Simulation summary

reconstructed OH-terminated amorphous Al$_2$O$_3$ after substitution of OH by F at an areal density of 3.6 nm⁻², recoil ejection of AlF from the surface, whole-group outward normal kick of AlF (shared ligands counted), surface bonds 4 Al-O + 1 F-Al, Al depth 2.39 Å below the highest atom, 1.11 nm² cell at 0 K
functional: r²SCAN
remark: a learned potential made the glass
average net atomic charge (Bader) per O atom bonded to it before the recoil is applied: -1.65 e